transition-state theory on r2SCAN+rVV10 predicts that MoCl5 adsorbed on a full inhibitor layer of (dimethylamino)trimethylsilane (bound by SiMe3(NMe2) + F* → C2H6N* + SiC3H9F; 2.5 per nm²) on amorphous HfO2 with 6.7 F per nm² (1.19 nm² cell) (remark: not checked against measurements; one patch of a glass that a learned potential made; the slab has a lower form; with estimated vibrations) has an activation energy of non-dissociative desorption at 400 °C (Arrhenius) of 0.81 eV, a log₁₀ of the Arrhenius prefactor for desorption of the intact molecule, in s⁻¹, at 400 °C of 16.5, a log10(k_des/s⁻¹) for molecular desorption at 250 °C of 8.7, a log10(k_des/s⁻¹) for molecular desorption at 400 °C of 10.5 and a log10(k_des/s⁻¹) for molecular desorption at 550 °C of 11.6.